At the r2SCAN ΔSCF level, a Ga atom (with a share of the trapped electrons; neighbours O at 1.84, 1.94 and 2.00 Å; nearest metal Ga at 2.46 Å; 1.52 Å from the defect) at an O vacancy (charge 0; the missing O was bonded to 3 Ga; nearest metals Ga at 1.5 Å, Ga at 1.6 Å, Ga at 2.1 Å, Ga at 3.6 Å and Ga at 3.7 Å) in amorphous Ga-Zn-O with Ga:Zn = 5:1 (remark: not checked against measurements; a learned potential made the glass) shows a Ga 2p core-level shift (CLS) from the mean Ga binding energy in the pristine film of -0.15 eV.
According to r2SCAN+rVV10, a gain peak (mostly the O-H stretch of weakly hydrogen-bonded OH bonded to Si; the lower in wavenumber of 2 such) in the infrared difference spectrum (after less before, reacting groups only, field normal to the surface, 20 cm-1 line width) of the step O-H* + HfI4 → O-HfI3* + HI on (101)-oriented alpha-cristobalite SiO₂ with 4.9 Q3 Si-OH surface sites per nm² (1.6 nm² cell) (remark: such values missed their lab check in r2SCAN+rVV10; the product may have lower forms) has a harmonic wavenumber of 3616 cm^-1.
According to r2SCAN, an In atom (bonded to 6 O; 3.38 Å from the defect) at an O vacancy holding two H (charge +2; as one H on metal and a hydroxyl; the missing O was bonded to 3 In and 1 Zn; nearest metals In at 2.0 Å, Zn at 2.3 Å, In at 2.4 Å, In at 2.8 Å and Zn at 2.8 Å) in non-crystalline In–Ga–Zn oxide with [In]:[Ga]:[Zn] = 2:1:3 (remark: not checked against measurements; a learned potential made the glass; without the cell's charged background, about 0.2 eV higher per unit of positive charge; with the core hole its sign may differ) has an In 1s BE shift (initial state only) vs. mean In BE of the defect-free film of 0.09 eV and a defect-induced initial-state shift in the In 1s binding energy of the same atom of -0.02 eV.
According to r2SCAN, a freestanding (110) thin film (t = 1.91 nm) of ZrSi₂ (zirconium silicide) (Cmcm, #63) (32 atomic layers, both faces Si-terminated and cut 0.37 Å above the next Si layer, 300 K, current along [1-10]) (remark: not checked against measurements) has a G_ball/W of 3.72 G₀/nm, a specific ballistic conductance Gb/A of 0.151 ×10¹⁵ S/m², a specific ballistic conductance (G/A) divided by its bulk value of 0.667 and an electrical conductivity normalized to the bulk value for the same constant relaxation time of 0.375.
At the r2SCAN level, Be at an interstitial site complexed with a substitutional B impurity at the Ga site in GaN (gallium nitride) (charge +2, Cs symmetry, local vibrational mode: the 10th highest of 13, in a phonon gap) (remark: its lab check passed, but had no case like this) shows a harmonic wavenumber of 421 cm^-1 and a harmonic LVM frequency for ¹⁰B instead of ¹¹B at the defect B site of 422 cm^-1.
At the r2SCAN+rVV10//rev-vdW-DF2 level, CH₃F* → CH₃* + F* over the clean Al-terminated D023-ZrAl₃(110) surface (remark: not checked against measurements) shows a ΔE of reaction with adsorbates at infinite separation of -2.55 eV.
At the transition-state theory on HSE06-D3(BJ)//r2SCAN+rVV10 level, the reaction Zn(C2H5)2(g) + NH2* → NH(ZnC2H5)* + C2H6(g) (exchange with a surface group; the two bonds swap partners) at a surface Al atom on otherwise clean AlN(10-10) (a neighbouring N bears H, 1.23 nm² cell) (remark: not checked against measurements; a barrierless path may exist; a higher saddle may lie on the way; a lower path may exist; the products lie above the transition state; the saddle covers only a later part of the step) shows a log₁₀(kf / s⁻¹) from the initial state, T = 1100 °C of 9.1, a log₁₀(kf / s⁻¹) from the initial state, T = 1350 °C of 9.7 and a log₁₀(kf / s⁻¹) from the initial state, T = 1600 °C of 10.1.
At the r2SCAN level, the tetragonal (P42/nmc) phase of ZrO₂ doped with Ga on 12.5% of cation sites, with 3.12% of the O sites vacant for charge compensation (clamped to the polar phase's (111) plane at +2% biaxial strain, in its own lowest orientation, one quasi-random Zr28Ga4O62 cell) (remark: not checked against measurements; the tetragonal cell is distorted, and is tetragonal only on average) shows a calculated bandgap energy (counting any defect levels) of 4.33 eV.